Calculated properties

At the r2SCAN meta-GGA level, K2TaNbO6 (P4mm) shows a formation energy per atom of -2.89 eV atom⁻¹.
At the r²SCAN+rVV10 level, a freestanding sheet of H<sub>2</sub>FeO<sub>2</sub> shows a maximum atom-resolved spin moment of 3.674 μB.